Simulation summary

crystal, symmetry, system, method, remark, surface energy γ [J/m2]
tetragonal IrNiSn₄, #123, "(101) slab, slab thickness = 3.6 Å", HSE06, doubtful: it includes the strain energy of another functional's geometry, 0.83
trigonal BaIrPtO₆, #149, "(112̄0) slab, slab thickness = 10.6 Å", optB88-vdW, doubtful: it includes the strain energy of another functional's geometry, 1.23
Ca2LaN2, R-3m, "(11-20) surface, 5.5 Å film", PBEsol, -, 1.07
monoclinic Sr₂Ag₂Ge, #15, "(100) slab, slab thickness = 9.8 Å", PBEsol, -, 0.72
tetragonal PdCu₈, #139, "(100) slab, slab thickness = 15.3 Å", SevenNet-0 (machine-learned potential), -, 1.54
rhombohedral La₃Y₂, #166, "(0001) slab, slab thickness = 14.6 Å", r2SCAN+SOC, -, 0.72
monoclinic Ti₂V₃Si₄, #14, "(010) slab, slab thickness = 12.8 Å", LDA, doubtful: it includes the strain energy of another functional's geometry, 2.91
hexagonal Cu₂Sn₃, #194, "(0001) slab, slab thickness = 18.8 Å", HSE06, doubtful: it includes the strain energy of another functional's geometry, 0.62